Calculated properties

## ZrNb2W [P4/mmm]
PBEsol results
single-crystal elastic constant C13: 122.7 GPa
single-crystal elastic constant C33: 212.1 GPa
single-crystal elastic constant C44: 27.00 GPa
free-carrier plasma energy averaged over all directions: 6.416 eV
in-plane Drude plasma frequency: 6.869 eV
Drude ħω_p (c-axis component): 5.395 eV

## Ag2MgSiTe4 [I-42m]
PBEsol results
single-crystal elastic constant C13: 40.06 GPa
single-crystal elastic constant C33: 55.83 GPa
single-crystal elastic constant C44: 19.30 GPa
Poisson's ratio (Voigt–Reuss–Hill average): 0.363
polycrystalline longitudinal elastic wave velocity v$_l$: 3.494 km s⁻¹
transverse elastic wave velocity in the polycrystal: 1.618 km s⁻¹